bare (110)-oriented tantalum surface, C atom (in C4H12NSi; bonded to 3 H and Si, and to Ta of the surface) of reacted SiMe2(NMe2)2 (split into C4H12NSi (on Ta), C2H5N (on Ta) and H (on Ta)), coverage = 0.81/nm2 by r2SCAN ΔSCF on r2SCAN+rVV10 geometries (remark: not checked against measurements; other products may be lower) => E_B(C 1s) + Φ(adsorbate-free surface) − E_B(C 1s, C bonded to 3 H and Si in SiMe2(NMe2)2 gas) -0.66 eV, initial-state part of the C 1s shift (relative to C bonded to 3 H and Si in gaseous SiMe2(NMe2)2, after adding the adsorbate-free surface's work function) 2.08 eV, final-state (screening) part of the C 1s shift (relative to C bonded to 3 H and Si in gaseous SiMe2(NMe2)2, after adding the adsorbate-free surface's work function) -2.74 eV
bare (111)-oriented rhodium surface, C atom (in CH2O; bonded to 2 H and O, and to Rh of the surface) of the adsorbed product of the step OMe* → H2C=O* + H* (earlier: OMe is adsorbed alone), coverage = 1.01/nm2 by RPBE ΔSCF on r2SCAN+rVV10 geometries (remark: not checked against measurements; the product may have lower forms) => core-level C 1s binding-energy shift (relative to C bonded to 3 H and O in gaseous MeOH, after adding the adsorbate-free surface's work function) -2.98 eV